DFT results

When a Ti atom (in C6H18N3O3Ti; bonded to 3 N, and to O of the surface) of the adsorbed product of the step O-Ti(NMe2)3* + O3 → O-Ti(NMe2)2(NMeCH2-OOOH)* (earlier: Ti(NMe2)4 binds at O-H and loses NMe2 as HNMe2) on hydroxylated (001) surface of anatase TiO2 with 4.7 terminal OH groups per nm² (surface coverage 0.78 nm⁻²) is calculated with r2SCAN ΔSCF on r2SCAN+rVV10 geometries (remark: its lab check passed, but had no case like this; the real surface's full reconstruction is left out; the product may have lower forms; less sure for a transition metal in a compound), the binding energy offset of the titanium 2p3/2 photoemission peak from the substrate's own peak is -2.07 eV, the initial-state Ti 2p3/2 chemical shift referenced to the substrate signal is -2.30 eV and the final-state (screening) contribution to the Ti 2p3/2 binding energy shift from the substrate line is 0.23 eV.